crystal  symmetry  case  method  remark  result
Sn$_3$VS$_8$  R$\bar{3}$m, No. 166  neutral interstitial copper, 24-atom cell  PBEsol+DMFT  -  largest persistent d-electron local moment in the paramagnet 1.623 Bohr magnetons; largest instantaneous d-electron local moment 2.164 Bohr magnetons
LaCoGe2Si  Fmm2  -  PBEsol+DMFT  -  largest persistent d-electron local moment in the paramagnet 0.085 Bohr magnetons; largest instantaneous d-electron local moment 1.361 Bohr magnetons; quasiparticle mass enhancement 1.133
MnPt  P4/mmm, No. 123  tungsten replacing manganese, 1 in 16  PBEsol+DMFT  not the ground state  largest persistent d-electron local moment in the paramagnet 3.872 Bohr magnetons; largest instantaneous d-electron local moment 3.982 Bohr magnetons
Cu$_7$LaO$_{12}$  Im$\bar{3}$, No. 204  zinc replacing copper (6-fold site), 1 in 14  PBEsol+DMFT  -  largest persistent d-electron local moment in the paramagnet 0.164 Bohr magnetons; largest instantaneous d-electron local moment 0.981 Bohr magnetons
Cu$_6$Au$_5$Mn  Immm, No. 71  (001) face, 5.9 Å film  PBEsol+DMFT  -  largest persistent d-electron local moment in the paramagnet 3.719 Bohr magnetons; largest instantaneous d-electron local moment 3.813 Bohr magnetons
GaFeRbF$_6$  P312, No. 149  -  PBEsol+DMFT  -  largest persistent d-electron local moment in the paramagnet 3.923 Bohr magnetons; largest instantaneous d-electron local moment 3.932 Bohr magnetons
Co$_3$W  I4/mmm, No. 139  (100) face, 3.6 Å film  PBEsol+DMFT  -  largest persistent d-electron local moment in the paramagnet 0.648 Bohr magnetons; largest instantaneous d-electron local moment 1.553 Bohr magnetons; quasiparticle mass enhancement 1.906
PtFe$_2$Mn  I4/mmm, No. 139  (100) face, 3.6 Å film  PBEsol+DMFT  not the ground state  largest persistent d-electron local moment in the paramagnet 4.036 Bohr magnetons; largest instantaneous d-electron local moment 4.106 Bohr magnetons
Cu$_2$NiPt  I$\bar{4}$m2, No. 119  -  PBEsol+DMFT  -  largest persistent d-electron local moment in the paramagnet 0.373 Bohr magnetons; largest instantaneous d-electron local moment 1.025 Bohr magnetons
Ni$_4$Co$_5$  I4/mmm, No. 139  -  PBEsol+DMFT  -  largest persistent d-electron local moment in the paramagnet 0.938 Bohr magnetons; largest instantaneous d-electron local moment 1.650 Bohr magnetons
NiSeS  P2$_1$3, No. 198  -  PBEsol+DMFT  -  largest persistent d-electron local moment in the paramagnet 0.325 Bohr magnetons; largest instantaneous d-electron local moment 1.105 Bohr magnetons; quasiparticle mass enhancement 1.591
WTi2C2Si  P63/mmc  -  PBEsol+DMFT  -  largest persistent d-electron local moment in the paramagnet 0.090 Bohr magnetons; largest instantaneous d-electron local moment 1.560 Bohr magnetons